amorphous In-Ga-Zn-O (In:Ga:Zn = 2:1:1), O atom (neighbours Ga at 1.90 Å (which has 6 O), Zn at 2.02 Å (4 O), In at 2.12 Å (5 O), In at 2.29 Å (6 O)), sample 3, generated by quenching, no defect introduced, smeared by 1 eV, energy axis anchored to the peak position measured for ZnO; r2SCAN with a full core hole (remark: not checked against measurements; a learned potential made the glass); peak absorption cross section at the oxygen K edge (1st peak out of 2): 1.19 Mb; absolute height of the 2nd of 2 peaks in the oxygen K-edge absorption spectrum: 0.75 Mb
amorphous In-Ga-Zn-O (In:Ga:Zn = 1:3:6), O atom (neighbours Ga at 1.83 Å (which has 4 O), Zn at 1.96 Å (4 O), In at 2.24 Å (6 O)), defect-free cell from quench 4, reconstructed into a lower-energy geometry, 1 eV spectral smearing, energy scale anchored to the experimental peak of ZnO; r2SCAN with half a core hole (remark: not checked against measurements; a learned potential made the glass); peak absorption cross section at the oxygen K edge (1st peak out of 4): 1.11 Mb; absolute height of the 2nd of 4 peaks in the oxygen K-edge absorption spectrum: 1.10 Mb; peak absorption cross section σ_peak at the oxygen K edge (3rd peak out of 4): 0.69 Mb; peak absorption cross section σ_peak at the oxygen K edge (4th peak out of 4): 0.58 Mb
amorphous InGaZnO4 (cooled at 3 K/ps), O atom (neighbours In at 2.02 Å (which has 5 O), In at 2.05 Å (5 O), In at 2.17 Å (5 O); 2.24 Å from the defect) at an O vacancy (charge +2; the missing O was bonded to 3 In; nearest metals In at 2.3 Å, In at 2.6 Å, In at 2.7 Å, Ga at 2.8 Å and Ga at 3.1 Å), 1 eV broadening, energy scale calibrated to ZnO's measured peak; LAK with a full core hole on r2SCAN geometries (remark: not checked against measurements; a learned potential made the glass); peak absorption cross section at the oxygen K edge (1st peak out of 3): 0.82 Mb; absolute height of the 2nd of 3 peaks in the oxygen K-edge absorption spectrum: 0.70 Mb; peak absorption cross section σ_peak at the oxygen K edge (3rd peak out of 3): 0.70 Mb
amorphous In-Ga-Zn-O (In:Ga:Zn = 5:1:6), O atom (neighbours Zn at 1.96 Å (which has 4 O), Zn at 2.06 Å (5 O), Zn at 2.10 Å (5 O), In at 2.15 Å (6 O)), sample 1, generated by quenching, no defect introduced, smeared by 1 eV, energy axis anchored to the peak position measured for ZnO; LAK with a full core hole on r2SCAN geometries (remark: not checked against measurements; a learned potential made the glass); peak absorption cross section at the oxygen K edge (1st peak out of 2): 0.87 Mb; absolute height of the 2nd of 2 peaks in the oxygen K-edge absorption spectrum: 0.82 Mb
amorphous In-Ga-Zn-O (In:Ga:Zn = 10:1:1), O atom (neighbours In at 2.04 Å (which has 5 O), In at 2.14 Å (6 O), In at 2.17 Å (6 O)), defect-free cell from quench 3, reconstructed into a lower-energy geometry, 1 eV spectral smearing, energy scale anchored to the experimental peak of ZnO; LAK with a full core hole on r2SCAN geometries (remark: not checked against measurements; a learned potential made the glass); peak absorption cross section at the oxygen K edge (1st peak out of 3): 1.06 Mb; absolute height of the 2nd of 3 peaks in the oxygen K-edge absorption spectrum: 0.74 Mb; peak absorption cross section σ_peak at the oxygen K edge (3rd peak out of 3): 0.69 Mb
amorphous In-Ga-Zn-O (In:Ga:Zn = 4:1:1), O atom (neighbours Zn at 1.97 Å (which has 4 O), Zn at 2.08 Å (5 O), In at 2.12 Å (5 O), In at 2.21 Å (6 O)), sample 4, generated by quenching, no defect introduced, smeared by 1 eV, energy axis anchored to the peak position measured for ZnO; r2SCAN with half a core hole (remark: not checked against measurements; a learned potential made the glass); peak absorption cross section at the oxygen K edge (1st peak out of 2): 1.04 Mb; absolute height of the 2nd of 2 peaks in the oxygen K-edge absorption spectrum: 1.24 Mb
amorphous In-Ga-Zn-O (In:Ga:Zn = 5:1:3), O atom (neighbours In at 2.11 Å (which has 6 O), In at 2.21 Å (6 O), In at 2.37 Å (6 O), In at 2.38 Å (5 O)), sample 2, generated by quenching, no defect introduced, smeared by 1 eV, energy axis anchored to the peak position measured for ZnO; LAK with a full core hole on r2SCAN geometries (remark: not checked against measurements; a learned potential made the glass); peak absorption cross section at the oxygen K edge (1st peak out of 2): 1.18 Mb; absolute height of the 2nd of 2 peaks in the oxygen K-edge absorption spectrum: 0.81 Mb
amorphous In-Ga-Zn-O (In:Ga:Zn = 1:2:1), O atom (neighbours Ga at 1.90 Å (which has 4 O), Zn at 1.99 Å (4 O), In at 2.13 Å (6 O), In at 2.20 Å (6 O)), sample 4, generated by quenching, no defect introduced, smeared by 1 eV, energy axis anchored to the peak position measured for ZnO; r2SCAN with half a core hole (remark: not checked against measurements; a learned potential made the glass); peak absorption cross section at the oxygen K edge (1st peak out of 2): 1.18 Mb; absolute height of the 2nd of 2 peaks in the oxygen K-edge absorption spectrum: 1.05 Mb
amorphous In-Ga oxide (In:Ga = 1:1), O atom (neighbours In at 2.05 Å (which has 5 O), In at 2.09 Å (6 O), In at 2.09 Å (6 O)), defect-free, quenched sample 2, rearranged to a lower form, 1 eV broadening, energy scale calibrated to ZnO's measured peak; LAK with a full core hole on r2SCAN geometries (remark: not checked against measurements; a learned potential made the glass); peak absorption cross section at the oxygen K edge (1st peak out of 3): 0.88 Mb; absolute height of the 2nd of 3 peaks in the oxygen K-edge absorption spectrum: 0.77 Mb; peak absorption cross section σ_peak at the oxygen K edge (3rd peak out of 3): 0.72 Mb
amorphous In-Ga-Zn-O (In:Ga:Zn = 1:1:2), O atom (neighbours Ga at 1.80 Å (which has 4 O), Ga at 1.84 Å (4 O), Zn at 2.07 Å (4 O)), sample 2, generated by quenching, no defect introduced, smeared by 1 eV, energy axis anchored to the peak position measured for ZnO; r2SCAN with a full core hole (remark: not checked against measurements; a learned potential made the glass); peak absorption cross section at the oxygen K edge (1st peak out of 3): 0.95 Mb; absolute height of the 2nd of 3 peaks in the oxygen K-edge absorption spectrum: 1.21 Mb; peak absorption cross section σ_peak at the oxygen K edge (3rd peak out of 3): 0.67 Mb
a-Ga2O3, O atom (neighbours Ga at 1.84 Å (which has 4 O), Ga at 1.86 Å (4 O), Ga at 1.91 Å (5 O)), sample 1, generated by quenching, no defect introduced, smeared by 1 eV, energy axis anchored to the peak position measured for ZnO; r2SCAN with a full core hole (remark: not checked against measurements; a learned potential made the glass); peak absorption cross section at the oxygen K edge (1st peak out of 2): 0.98 Mb; absolute height of the 2nd of 2 peaks in the oxygen K-edge absorption spectrum: 1.16 Mb
amorphous In-Ga oxide (In:Ga = 3:1), O atom (neighbours In at 2.12 Å (which has 6 O), In at 2.17 Å (5 O), In at 2.26 Å (6 O), In at 2.27 Å (5 O); 2.76 Å from the defect) at an O vacancy (charge +2; the missing O was bonded to 2 In and 1 Ga; nearest metals In at 2.4 Å, In at 2.5 Å, Ga at 3.0 Å, In at 3.2 Å and Ga at 3.4 Å), 1 eV broadening, energy scale calibrated to ZnO's measured peak; r2SCAN with a full core hole (remark: not checked against measurements; a learned potential made the glass); peak absorption cross section at the oxygen K edge (1st peak out of 2): 1.23 Mb; absolute height of the 2nd of 2 peaks in the oxygen K-edge absorption spectrum: 0.90 Mb
amorphous In-Ga-Zn-O (In:Ga:Zn = 3:1:1), O atom (neighbours In at 2.11 Å (which has 5 O), In at 2.14 Å (6 O), In at 2.18 Å (6 O), In at 2.31 Å (4 O); 2.59 Å from the defect) at an O vacancy (charge 0; the missing O was bonded to 4 In; nearest metals In at 1.9 Å, In at 2.0 Å, In at 2.6 Å, In at 2.6 Å and In at 3.6 Å), spectrum broadened by 1 eV, photon energies calibrated using the experimental ZnO peak; r2SCAN with half a core hole (remark: not checked against measurements; a learned potential made the glass); peak absorption cross section at the oxygen K edge (1st peak out of 4): 1.12 Mb; absolute height of the 2nd of 4 peaks in the oxygen K-edge absorption spectrum: 0.79 Mb; peak absorption cross section σ_peak at the oxygen K edge (3rd peak out of 4): 0.84 Mb; peak absorption cross section σ_peak at the oxygen K edge (4th peak out of 4): 0.74 Mb
amorphous indium zinc oxide with an atomic In:Zn ratio of 1:1, O atom (neighbours Zn at 1.93 Å (which has 4 O), In at 2.18 Å (5 O), In at 2.21 Å (6 O), In at 2.30 Å (5 O)), sample 1, generated by quenching, no defect introduced, smeared by 1 eV, energy axis anchored to the peak position measured for ZnO; LAK with a full core hole on r2SCAN geometries (remark: not checked against measurements; a learned potential made the glass); peak absorption cross section at the oxygen K edge (1st peak out of 4): 1.15 Mb; absolute height of the 2nd of 4 peaks in the oxygen K-edge absorption spectrum: 0.84 Mb; peak absorption cross section σ_peak at the oxygen K edge (3rd peak out of 4): 0.55 Mb; peak absorption cross section σ_peak at the oxygen K edge (4th peak out of 4): 0.46 Mb
amorphous In-Ga-Zn-O (In:Ga:Zn = 2:1:2), O atom (neighbours In at 2.08 Å (which has 5 O), Ga at 2.11 Å (5 O), In at 2.18 Å (5 O), In at 2.25 Å (6 O)), sample 3, generated by quenching, no defect introduced, smeared by 1 eV, energy axis anchored to the peak position measured for ZnO; r2SCAN with half a core hole (remark: not checked against measurements; a learned potential made the glass); peak absorption cross section at the oxygen K edge (1st peak out of 2): 0.91 Mb; absolute height of the 2nd of 2 peaks in the oxygen K-edge absorption spectrum: 1.27 Mb
amorphous In-Ga-Zn-O (In:Ga:Zn = 1:1:4), O atom (neighbours Ga at 1.83 Å (which has 4 O), Ga at 1.94 Å (5 O), Zn at 1.96 Å (4 O)), sample 2, generated by quenching, no defect introduced, smeared by 1 eV, energy axis anchored to the peak position measured for ZnO; r2SCAN with a full core hole (remark: not checked against measurements; a learned potential made the glass); peak absorption cross section at the oxygen K edge (1st peak out of 2): 1.00 Mb; absolute height of the 2nd of 2 peaks in the oxygen K-edge absorption spectrum: 0.93 Mb